crystal & case & theory & remark & result \\
\hline
third intermediate in the aqueous cleavage of the Si-N bond of Si(NH2)2F-NHSiH3 (a cluster model of silicon nitride) by HF2⁻ & 1 further explicit water, etchant at 1 mol/L, associative path; at this point: adduct & B3LYP-D4/C-PCM & - & Si–N distance to the leaving group 1.805 angstrom \\
gas-phase dissociative ionization e⁻ + Cu(OMe)2 → Cu(OMe)⁺ + OCH3 + 2 e⁻ & - & r2SCAN-D4//ωB97X-D3(BJ) & not checked against measurements & thermochemical threshold Eth(0 K) 11.29 eV \\
(2×1)-reconstructed Si(100) with each dimer atom capped by a single H compared with amorphous SiO2 bearing 4.1 OH/nm² & initial uptake of B2H6 with no inhibitor, partial pressure of the precursor: 10 Pa & transition-state theory on HSE06-D3(BJ)//r2SCAN+rVV10 (no better than guessing on published processes) & r2SCAN+rVV10 missed its lab check on sticking probabilities; first steps on ideal surfaces, not a film's selectivity; one patch of a glass that a learned potential made; the slab has a lower form; this approach missed its lab check on selectivity; uptake on H-terminated Si may be too low & log10 relative uptake rate (H-terminated Si vs. SiO2, 400 °C) -2.9; log10 relative uptake rate (H-terminated Si vs. SiO2, 500 °C) -2.3; log10 relative uptake rate (H-terminated Si vs. SiO2, 600 °C) -1.9 \\
Ta(CH2)(CH3)(a) → Ta(CH3)(a) + CH2(a) at the Si-terminated TaSi2(10-12) surface & - & harmonic transition-state theory on optB88-vdW//rev-vdW-DF2 & the same calculation in rev-vdW-DF2 missed its lab check on barriers & log10 kf(200 °C) in s⁻¹ 2.9; log10 kf(300 °C) in s⁻¹ 4.6; log10 kf(400 °C) in s⁻¹ 5.8 \\
AlN:Ca,Ti (4.17 and 4.17 cat%, respectively), layered hexagonal structure with the layers fixed flat & stress-free, Al44Ca2Ti2N48 SQS supercell, one configuration & HSE06 on r2SCAN+rVV10 geometries & not checked against measurements & ΔE_VBM with respect to the wurtzite phase (aligned at anion sites) 0.79 eV; CBM relative to wurtzite CBM (aligned at the anions) -0.39 eV \\
Si(OH)2F-OSiH3 cluster model of SiO2 at the second transition state of Si–O cleavage by H3PO4(aq) with H3O⁺(aq) & 3 further explicit waters, etchant at 1 mol/L, its parts already together, associative path; at this point: 2 H transfers & B3LYP-D4/C-PCM & - & Si–O distance to the leaving group 1.822 angstrom; imaginary frequency (absolute value) 742 cm⁻¹ \\
amorphous Si3N4 film surface with NH2 and NH site densities of 4.3 and 4.3 nm⁻², respectively & reaction WF6 → WF5* + F* (opening one of the surface's Si-N bonds), A = 1.16 nm² per cell & rev-vdW-DF2//r2SCAN+rVV10 & r2SCAN+rVV10 missed its lab check on barriers; a higher saddle may lie on the way; an unconfirmed saddle; its edge-sharing tetrahedra may be unusually reactive; one patch of a glass that a learned potential made; the adsorbed molecule has a nearly broken bond; the slab has a lower form & energy barrier with respect to the adsorbed state 0.73 eV \\
CaCu5-type LaCu5 & - & RPBE & not checked against measurements & resistivity–mean free path product for transport along a, constant-λ approximation 14.5 ×10⁻¹⁶ Ω m²; (ρ₀λ)_c, constant mean free path 6.71 ×10⁻¹⁶ Ω m²; direction-averaged ρ₀λ product (constant mean free path approximation) 10.5 ×10⁻¹⁶ Ω m² \\